Computed values

When the recoil ejection of Cl from the surface of α-cristobalite SiO2(101) with 4.9 Cl per nm² (kick along the outward normal to the Cl atom, which has 1 Cl-Si bond to the surface and is outermost, 1.63 nm² cell at 0 K) is calculated with r2SCAN molecular dynamics (remark: not checked against measurements), the residual outward Ek of escaped Cl (est., E_recoil = 5.918 eV) is 0.07 eV, the residual outward Ek of escaped Cl (est., E_recoil = 6.243 eV) is 0.43 eV and the residual outward Ek of escaped Cl (est., E_recoil = 7.322 eV) is 1.52 eV.